Calculated properties

formula	system	method	Bader charge of Zr (average) [e]	Bader charge of O (average) [e]
ZrO2 in space group Pca2₁ (No. 29)	polar-phase (101) in-plane lattice, ε∥ = +2%, this phase in its lowest-energy epitaxial orientation	r²SCAN+rVV10	2.69	-1.35